MACE-MPA-0 (machine-learned potential) predicts that SnP₃ (Pmm2) (remark: doubtful: it relaxed to a cell whose proportions differ from the given one's by over 8%) has an enthalpy of formation of 0.11 eV/atom. DFT (r2SCAN) gives NbCuAl (P6₃/mmc) a DOS within ~0.2 eV of EF of 0.365 states/eV per atom, a direction-averaged Drude plasma frequency of 3.126 eV, an in-plane Drude plasma frequency of 1.922 eV, an intraband plasma energy for polarisation parallel to the c axis of 4.683 eV, an orientationally averaged ρλ figure of merit of 21.04 10⁻¹⁶ Ω m² and a ρλ perpendicular to the c-axis of 53.10 10⁻¹⁶ Ω m².